First-principles data

crystal; method; remark; shortest Co-I distance, centre to ligand [Å]; longest Co-I bond length, centre to ligand [Å]; IAO atomic charge at the Co center [e]; QTAIM charge on the central Co [e]; distance between the two central atoms [Å]
gaseous [CoI2]2; PBE0-D3(BJ); a ground state's spin is unsure; 2.432; 2.600; 0.98; 0.88; 3.343